{"formula": "α-cristobalite SiO₂(101) slab with single (Q3) silanols at a coverage of 4.9 nm⁻²", "case": "surface O atom (bonded to Si, and to Sb of the adsorbate; 0.4 Å below the adsorbate-free surface's top heavy atom) beside the adsorbed product of the step O-Sb(NMe2)2* + H2O → O-Sb(NMe2)(OH)* + HNMe2 (earlier: Sb(NMe2)3 binds at O-H and loses NMe2 as HNMe2), adsorption density 0.61 nm⁻²", "xc": "r²SCAN on r²SCAN+rVV10 geometries", "remark": "the product may have lower forms; less sure, as electrons probably drifted into a level that the hole pulls down", "net Bader charge of the core-ionized oxygen atom, core-hole charge included [e]": -0.86}
{"formula": "hydroxylated (-111) face of monoclinic-phase HfO₂ bearing 2.3 terminal and 2.3 bridging OH groups per square nanometer", "case": "surface O atom (bonded to 3 Hf, and to Si of the adsorbate; 0.9 Å below the adsorbate-free surface's top heavy atom) beside intact adsorbed SiH2(NEt2)2, adsorption density 0.57 nm⁻²", "xc": "r²SCAN on r²SCAN+rVV10 geometries", "ground-state partial charge on O from Bader analysis [e]": -1.52, "net Bader charge of the core-ionized oxygen atom, core-hole charge included [e]": -0.91}